[one-shot HSE06 on r2SCAN+rVV10 orbitals and geometries] freestanding Hf0.5Zr0.5O2 membrane with (111) faces and 6 cation layers, derived from the polar oIII polymorph (Pca2_1), polar axis c, Hf and Zr in alternate planes, with 1 × (OH⁻ added on the positive face and H⁺ added on the negative face), doped with 2 N for O and 1 O vacancy per 45 Å² cell, dopants in the outermost cation layer at the polarization's positive face (remark: not checked against measurements; includes a lasting rearrangement of the host; sensitive to the arrangement of H; the k-mesh can miss a band edge): ionisation energy EI on the P+ side = 6.67 eV, ionization potential of the negatively polarized surface = 6.33 eV, E_vac − E_CBM at the positive polar face = 1.75 eV, E_vac − E_CBM at the negative polar face = 1.41 eV, theoretical band-gap energy (counting any surface states) = 4.92 eV